Formula; Symmetry; System; Theory; Remark; Result
GaN; -; nitrogen vacancy defect next to hydrogen in an interstitial position, charge +1, spin 1/2, about Cs symmetry, nucleus: Ga with 3 N at 1.91 to 1.95 Å, with the most spin, mean of 2 alike; HSE06; this charge is never the stable one; "nuclear quadrupole coupling constant (NQCC) of gallium-69 51.6 MHz; electric field gradient asymmetry parameter 0.27; integrated spin magnetization in the atom's Voronoi volume 0.221 electrons; s-projected spin magnetization within the atom's PAW sphere 0.041 electrons; p-projected spin magnetization within the atom's PAW sphere 0.081 electrons; d-projected spin magnetization within the atom's PAW sphere 0.009 electrons"
gaseous HCl⁺; -; doublet, cation of: hydrogen chloride; ωB97X-D3(BJ); -; internuclear separation R(Cl–H) 1.318 angstrom
dissociative electron attachment to gas-phase ReH3 yielding ReH2⁻ + H; -; -; CCSD(T)//ωB97X-D3(BJ); "not checked against measurements; a ground state's spin is unsure"; thermodynamic threshold (T = 0 K) 1.17 eV
tetragonal (P42/nmc) HfO2 with uncompensated O vacancies on 3.12% of the O sites; -; epitaxially constrained to the polar phase's +2% biaxially strained (111) plane, in its own most stable orientation, Hf32O62 cell; HSE06 on r²SCAN+rVV10 geometries; "not checked against measurements; the tetragonal cell is distorted, and is tetragonal only on average"; calculated band-gap energy (counting any defect levels) 2.1 eV
gaseous MoCl5(OMe2)⁺; -; singlet, cation of: pentachloro(dimethyl ether)molybdenum; ωB97X-D3(BJ); -; energy of zero-point vibrations 2.477 eV
cristobalite-like GeSe2; #122; tantalum dopant on a germanium site; G0W0@r²SCAN + r²SCAN+rVV10 relaxation energies; "spin-orbit coupling matters here, and is left out; less sure for a partly filled d or f shell; not converged with the cell's size; not checked against measurements"; transition level ε(+/0) measured from the VBM 1.28 eV
Ni in place of one W atom 4.6 Å below the W(100) surface; -; -; RPBE on rescaled rev-vdW-DF2 geometries; the same calculation in rev-vdW-DF2 missed its lab check on pure metals; E_sub (Ni replacing W, vs. solid W and FM solid Ni) 1.12 eV
polar dissociation of an isolated SiFBr2I molecule to SiFBrI⁺ and Br⁻ by electron impact; -; -; B2GP-PLYP-D3(BJ)//ωB97X-D3(BJ); not checked against measurements; thermodynamic threshold (T = 0 K) 8.26 eV